First-principles data

At the LDA (VWN) level, ordered InTe0.5S0.5 (R-3m) shows an electronic density of states near the Fermi level (within about 0.2 eV) of 0.499 states/eV per atom and an average Fermi velocity of 7.066 10⁵ m/s.

According to WC, Hf3TiC4 (Pm-3m) has an electronic density of states near the Fermi level (within about 0.2 eV) of 0.136 states/eV per atom.

At the DFT (PBEsol) level, the zirconium titanium indium carbide ZrTiInC (P-6m2) shows an electronic density of states near the Fermi level (within about 0.2 eV) of 0.293 states/eV per atom.

According to DFT (PBEsol), CdGeN2 (R3m) (on the lattice of CdSiN2) (remark: doubtful) has an electronic density of states near the Fermi level (within about 0.2 eV) of 0.072 states/eV per atom.